First-principles data

According to MACE-MPA-0 (machine-learned potential), Lu₂O₂S (P3̄m1) has a formation energy of -3.4 eV per atom.